First-principles data

Within r²SCAN, monoclinic Rb₁₂Zn₁₇GeS₂₄ (C2) is found to have a ΔHf of -1.10 eV atom⁻¹.

tetragonal Rh₂Ir₃ (I4/mmm) was studied in r²SCAN, where its ΔHf equals -0.02 eV atom⁻¹.

trigonal Zn₂Al₄Cr₆Te₁₅ (P31m) was studied in r2SCAN+rVV10, where its ΔHf equals -0.48 eV atom⁻¹.

Within r2SCAN+U, pyrochlore holmium dititanate is found to have a ΔHf of -3.71 eV atom⁻¹.

orthorhombic Rb₂CoTe₃O₁₂ (Pmna) was studied in r2SCAN+U, where its ΔHf equals -1.33 eV atom⁻¹.

monoclinic Cu₂ZnSiSe₃S (Cm) was studied in r²SCAN, where its ΔHf equals -0.53 eV atom⁻¹.

rhombohedral LuGaS₂ (R3̄m) was studied in HSE06+D3, where its ΔHf equals -1.53 eV atom⁻¹.

Within r²SCAN, cubic Ca₆TaO₈ (Fm3̄m) is found to have a ΔHf of -3.15 eV atom⁻¹.